First-principles data

[HSE06 hybrid DFT] YCu3Se3 in R-3, Zn substituting for Cu, 1 in 12 (remark: doubtful: it includes the strain energy of another functional's geometry): energy of substitution = 1.34 eV
[MACE-MPA-0+D3(BJ) (machine-learned potential)] As2SSe2 in C2/m, Cd substituting for As (6-fold site), 1 in 12: energy of substitution = -0.74 eV
[r2SCAN meta-GGA] Mg6In2N in P4/mmm, Al substituting for In, 1 in 8: energy of substitution = 0.52 eV
[r2SCAN+D4] Rb2NaInI4 in P2/m, Zn substituting for In, 1 in 4 (remark: doubtful: it includes the strain energy of another functional's geometry): energy of substitution = 1.50 eV
[HSE06 hybrid DFT] monoclinic CaGa4O7 in C2/c, #15, Ti at the Ga position (site 2 of 2), site fraction 1/8 (remark: doubtful: it includes the strain energy of another functional's geometry): energy of substitution = -2.07 eV
[r2SCAN meta-GGA] orthorhombic CdZn2S2Te in Imm2, #44, P at the Te position, site fraction 1/5: energy of substitution = 0.97 eV
[rev-vdW-DF2] orthorhombic CaSb2 in Fddd, #70, As at the Sb position (next to 4 Ca and 8 Sb), site fraction 1/16 (remark: doubtful: it includes the strain energy of another functional's geometry): energy of substitution = 0.06 eV
[GGA-PBEsol] SrMg5Zn2 in Immm, In substituting for Mg (10-fold site), 1 in 15: energy of substitution = -0.43 eV
[HSE06 hybrid DFT] tetragonal CuO in P4_2/mmc, #131, Br at the O position, site fraction 1/16 (remark: doubtful: a missing or small moment may come from starting with too little spin, or none): energy of substitution = 1.66 eV
[r2SCAN+SOC] tetragonal YGa2Sb in P4/mmm, #123, Al at the Sb position, site fraction 1/8: energy of substitution = 0.09 eV
[GGA-PBEsol] tetragonal TaPt9Ga2 in P4/mmm, #123, Cd at the Ga position, site fraction 1/8: energy of substitution = 0.86 eV
[DFT-LDA] rhombohedral LiF2H in R-3m, #166, S at the F position, site fraction 1/16 (remark: doubtful: it includes the strain energy of another functional's geometry): energy of substitution = 6.75 eV